Computed values

splitting of surface-bound H2O2 into surface-bound OOH and one hydrogen adatom on rhodium (111) precovered with methylcyclopentadienyl at an areal density of 1.9 nm⁻², surface cell area 1.57 nm²; RPBE//rev-vdW-DF2; activation barrier from the adsorbed reactant 0.59 eV
reaction H2* → 2 H* on Si-terminated tetragonal WSi2(112) precovered with 4.8 CH per nm², surface cell area 1.24 nm²; rev-vdW-DF2 (remark: this method missed its lab check on clean surfaces' barriers; the surface itself rearranges); activation barrier from the adsorbed reactant 0.64 eV; reverse activation barrier from the separately adsorbed products 1.97 eV; energy of the transition state relative to the gas-phase reactant 0.55 eV